Calculated properties

DFT (r2SCAN) predicts that MnPt4CuGa2 (P4/mmm) has a DOS at E_F with SOC of 0.31 per eV per atom.